{"formula": "wurtzite gallium mononitride", "case": "gallium-site lithium neighboring gallium-site aluminum, charge -1, spin 1/2, about C1 symmetry, nucleus: Ga with 4 N at 1.93 to 1.96 Å, 1.94 Å from the atom with the most spin, the lower in isotropic coupling's size of 2 such", "xc": "hybrid DFT (HSE06)", "C_Q(⁶⁹Ga) [MHz]": 15.4, "asymmetry parameter η": 0.35, "Voronoi spin population of the atom [electrons]": -0.006, "s-projected spin magnetization within the atom's PAW sphere [electrons]": -0.005, "p contribution to the site's PAW-sphere spin magnetisation [electrons]": -0.011, "d contribution to the site's PAW-sphere spin magnetisation [electrons]": 0.008}
{"formula": "beta-Ga2O3", "sg": "C2/m", "case": "Mg on Ga's site next to Zn on Ga's site, charge -1, spin 1/2, on the Ga site with 4 O at a mean 1.84 Å and the Ga site with 6 O at a mean 2.00 Å, about C1 symmetry, nucleus: Ga with 4 O at 1.81 to 1.88 Å, 1.88 Å from the atom with the most spin", "xc": "DD-PBE0 on HSE06 geometries", "C_Q(⁶⁹Ga) [MHz]": 25.6, "Voronoi spin population of the atom [electrons]": -0.006}